Calculated properties

Calculations on the ligand transfer Cl* + Hhfac → hfac* + HCl, which hands hfac to a top Cu atom (originally bonded to 3 Cl) on CuCl(110) (1.60 nm² cell) with r²SCAN+rVV10 (remark: the product has a lower form; the whole slab distorted, so it may not be the real surface) yield a d_O-Cu (new bond, product) of 2.07 angstrom.